monoclinic Ge1 N4 Si2 (#11), biaxial ε$_{∥}$ = -1%, (001) plane / PBE / first-shell Ge bond distance (max.) 1.859 Å / lattice strain Δd/d$_{0}$ of the (001) planes 0.726 %
orthorhombic Ge9 Sn1 (#44), +2.25% strain applied along the [100] axis / PBEsol / first-shell Ge bond distance (max.) 2.632 Å / average strain perpendicular to the loading direction -0.506 %
orthorhombic Co1 Ge1 Ni1 Si1 (#26), -1% strain applied along the [001] axis / PBEsol / first-shell Ge bond distance (max.) 2.695 Å / average strain perpendicular to the loading direction 0.481 %
monoclinic Ge1 O4 Sn1 (#14), biaxial ε$_{∥}$ = -1.5%, (100) plane / PBE / first-shell Ge bond distance (max.) 1.956 Å / lattice strain Δd/d$_{0}$ of the (100) planes 1.076 %
orthorhombic Ge2 Lu1 (#65), biaxial ε$_{∥}$ = +1%, (100) plane / r2SCAN / first-shell Ge bond distance (max.) 2.991 Å / lattice strain Δd/d$_{0}$ of the (100) planes -0.571 %
monoclinic Ge1 Ni2 Si1 (#11), biaxial ε$_{∥}$ = -0.8%, (100) plane / PBEsol / first-shell Ge bond distance (max.) 2.775 Å / lattice strain Δd/d$_{0}$ of the (100) planes 0.899 %
orthorhombic Ge1 O8 Si3 (#47), -1.5% strain applied along the [001] axis / PBEsol / first-shell Ge bond distance (max.) 1.860 Å / average strain perpendicular to the loading direction 0.154 %
monoclinic Ge1 Si3 (#12), -0.75% strain applied along the [100] axis / PBE / first-shell Ge bond distance (max.) 2.449 Å / average strain perpendicular to the loading direction 0.132 %
orthorhombic Ge1 O1 V2 (#65), 12 GPa / PBEsol / first-shell Ge bond distance (max.) 2.567 Å / dilatation ΔV/V -7.050 %
monoclinic C1 Ge1 Si2 (#8), +2.4% strain applied along the [100] axis / PBEsol / first-shell Ge bond distance (max.) 2.471 Å / average strain perpendicular to the loading direction -0.998 %
orthorhombic Ge1 O4 Si1 (#20) / PBEsol / first-shell Ge bond distance (max.) 1.745 Å
GeSi2O6 (C2), -2.4% biaxial strain in the (001) plane / PBEsol / first-shell Ge bond distance (max.) 1.742 Å / lattice strain Δd/d$_{0}$ of the (001) planes 0.882 %
orthorhombic Ge3 Pt2 (#62), +1.6% strain applied along the [001] axis / r2SCAN / first-shell Ge bond distance (max.) 2.637 Å / average strain perpendicular to the loading direction -0.608 %
SiGe (Pmm2), +3% biaxial strain in the (001) plane / LDA / first-shell Ge bond distance (max.) 2.458 Å / lattice strain Δd/d$_{0}$ of the (001) planes -2.557 %
orthorhombic Ge1 Ir2 Si1 (#31), -2% strain applied along the [100] axis / PBEsol / first-shell Ge bond distance (max.) 2.790 Å / average strain perpendicular to the loading direction 0.702 %
orthorhombic C1 Ge1 Se1 Zn1 (#24) / PBEsol / first-shell Ge bond distance (max.) 1.961 Å
monoclinic Ge1 Si2 (#8), +1% strain applied along the [100] axis / PBEsol / first-shell Ge bond distance (max.) 2.470 Å / average strain perpendicular to the loading direction -0.229 %
monoclinic B12 C2 Ge1 (#8), +1.2% strain applied along the [001] axis / PBEsol / first-shell Ge bond distance (max.) 2.122 Å / average strain perpendicular to the loading direction -0.275 %
orthorhombic sodium metagermanate (Na$_{2}$GeO$_{3}$) (#36), 10 GPa / r2SCAN / first-shell Ge bond distance (max.) 1.815 Å / dilatation ΔV/V -11.77 %
Ge4SSe3 (P21), +1.2% uniaxial strain along [010] / rev-vdW-DF2 / first-shell Ge bond distance (max.) 2.615 Å / average strain perpendicular to the loading direction -0.320 %
orthorhombic Ge3 Si5 (#38), biaxial ε$_{∥}$ = +2%, (100) plane / PBEsol / first-shell Ge bond distance (max.) 2.470 Å / lattice strain Δd/d$_{0}$ of the (100) planes -0.891 %
orthorhombic Ge3 Si1 Ti2 (#21), biaxial ε$_{∥}$ = -2%, (001) plane / PBEsol / first-shell Ge bond distance (max.) 3.271 Å / lattice strain Δd/d$_{0}$ of the (001) planes 0.691 %
monoclinic Ge1 Ni4 Si3 (#4), 2 GPa / PBEsol / first-shell Ge bond distance (max.) 2.710 Å / dilatation ΔV/V -1.104 %